DFT results

PBEsol predicts that a neutral N vacancy (next to 4 In) in In4Al2N5As (Cm) (36-atom cell, from the pure elements) has an E_f of 1.41 eV.
HSE06 predicts that neutral Se_{i} in Sr2Cu3Se2O2 (I4/mmm) (36-atom cell, from the pure elements) (remark: doubtful: it includes the strain energy of another functional's geometry) has an E_f of 2.41 eV.
PET-OMat-S (machine-learned potential) gives neutral V_{Rh} in Rh2Pt7 (P-31m) (27-atom cell, Rh-rich) an E_f of 0.96 eV.
PBEsol predicts that neutral V_{Si} in Ge5Si (R32) (48-atom cell, Ge-rich) has an E_f of 2.41 eV.
WC predicts that a neutral H interstitial in RuRh2 (P-3m1) (27-atom cell, Ru-rich) (remark: doubtful: it includes the strain energy of another functional's geometry) has an E_f of -0.11 eV.
r2SCAN predicts that a neutral Cu interstitial in Rb3AlF6 (I4/m) (30-atom cell, from the pure elements) (remark: doubtful: it includes the strain energy of another functional's geometry) has an E_f of 4.53 eV.
TM gives neutral Sb_{In} (site 3 of 6) in ordered InAs0.5Sb0.5 (Pm) (24-atom cell, from the pure elements) (remark: doubtful: it includes the strain energy of another functional's geometry) an E_f of 1.48 eV.
HSE06 predicts that neutral Ti_{i} in Ti3InN2 (P6_3/mmc) (48-atom cell, from the pure elements) (remark: doubtful: it includes the strain energy of another functional's geometry) has an E_f of 5.99 eV.